Formula & System & Theory & Remark & Result \\
\hline
amorphous indium gallium oxide with an atomic In:Ga ratio of 2:1 & In atom (bonded to 5 O; 3.65 Å from the defect) at an O vacancy (charge 0; the missing O was bonded to 2 In and 1 Ga; nearest metals In at 1.7 Å, Ga at 1.9 Å, In at 2.4 Å, In at 3.4 Å and In at 3.4 Å) & DFT (r2SCAN) & such values missed their lab check, which had only other elements; a learned potential made the glass; it may ionize in a larger cell & ¹¹⁵In NQCC (C_Q) -169 MHz; quadrupolar asymmetry 0.44 \\
Hf₀.₅Zr₀.₅O₂ in the polar orthorhombic Pca2_1 structure with Se substituted on 6.25% of the anion sites & zero pressure, one Hf₁₆Zr₁₆O₆₀Se₄ SQS & DFT-LDA & not checked against measurements & a lattice parameter 5.246 Å; b-axis length 5.123 Å; c lattice parameter 5.050 Å \\